First-principles data

r²SCAN run on La2Co2SiC (Immm) finished: resistivity times mean free path along worst axis = 58.3 ×10⁻¹⁶ Ω m²